Calculated properties

tetragonal Ca2BiF [P4/nmm, no. 129]
functional: PBEsol
E_f: -2.00 eV atom⁻¹

monoclinic ScBi2SbSe6 [Cm, no. 8]
functional: r2SCAN-L
remark: doubtful: it includes the strain energy of another functional's geometry
E_f: -0.73 eV atom⁻¹